Crystal & Symmetry & System & Method & Remark & Minimum site-exchange energy of two unlike atoms [eV] \\
\hline
CsCuThTe3 & #63 & elements: metals & r2SCAN & another defect is cheaper & 2.12 \\
Y2Co3Al9 & #63 & elements: metals & r2SCAN & - & 1.33 \\
FeSi-type osmium monosilicide & #198 & elements: metals & r2SCAN & - & 1.92 \\
OsSbS & #61 & elements: metals & r²SCAN+rVV10 & - & 5.50 \\
K2Zn2ZrS5 & #36 & - & r2SCAN & another defect is cheaper & 1.59 \\
YCo3Ni2 & P6/mmm & elements: metals & r2SCAN & - & 0.07 \\
Fe3As & Pm-3n & elements: metals & r2SCAN & - & 0.96 \\
MgMoN2 & #160 & elements: metals & r2SCAN & - & 5.22 \\
Na3GaP2 & #72 & elements: metals & r2SCAN & - & 1.40 \\
CsTaTeO6 & P4122 & elements: metals & r2SCAN & - & 0.21 \\
FeSiB & #12 & - & r2SCAN & - & 1.69 \\
Mg15Te4Se11 & P21 & - & r2SCAN & - & 3.04 \\
FeCo4Al3 & #229 & elements: metals & r2SCAN & - & 0.07 \\
mercury telluride (HgTe) & #205 & elements: metals & r²SCAN+rVV10 & - & 1.47 \\
CsAg2VSeS3 & #40 & elements: metals & r²SCAN+rVV10 & - & 1.48 \\
TcSb2 & #58 & elements: metals & r2SCAN & another defect is cheaper & 3.21 \\
ReTeS & F-43m & elements: metals & r²SCAN+rVV10 & another defect is cheaper & 7.57 \\
NaBaZrSbO6 & #131 & - & r2SCAN & - & -0.10 \\
KPt2Te3 & #166 & elements: metals & r²SCAN+rVV10 & - & 2.80 \\
NiCoN & #123 & elements: metals & r2SCAN & - & 0.16 \\
PdGeS & #29 & elements: metals & r2SCAN & - & 3.28 \\
Zr2MnIr5B2 & #127 & elements: metals & r2SCAN & - & 1.51 \\
PtTe5 & #10 & - & r²SCAN+rVV10 & - & 0.98 \\
τ-manganese aluminum & - & elements: metals & r2SCAN & - & 1.11 \\
wolframite-type GaTaO4 & P2/c & elements: metals & r2SCAN & - & 1.00 \\
TlTmHfSe4 & P-1 & elements: metals & r²SCAN+rVV10 & - & 0.11 \\
TiMn6Al5 & Immm & - & r2SCAN & - & -0.03 \\
NaReN2 & #187 & elements: metals & r2SCAN & - & 11.36 \\
modderite (cobalt arsenide) & - & elements: metals & r2SCAN & - & 3.30 \\
W2Te3Se & #156 & elements: metals & r²SCAN+rVV10 & - & 6.32 \\
SrCuAs & #194 & elements: metals & r2SCAN & another defect is cheaper & 2.87 \\
C15 ScNi2 & - & elements: metals & r2SCAN & - & 2.02 \\